DFT results

When an O atom (in C9H17HfN2O3; bonded to C and O) of the adsorbed product of the step O-Hf(C5H5)(NMe2)2* + O3 → O-Hf(NMe2)2(C5H5O3)* (earlier: HfCp(NMe2)3 binds at O-H and loses NMe2 as HNMe2) on (101) surface of α-cristobalite SiO2 with a single-silanol density of 4.9 nm⁻² (coverage 0.61 per nm²) is calculated with r2SCAN ΔSCF on r2SCAN+rVV10 geometries (remark: its lab check passed, but had no case like this; the product may have lower forms), the initial-state contribution to the substrate-referenced oxygen 1s binding-energy shift is 1.51 eV.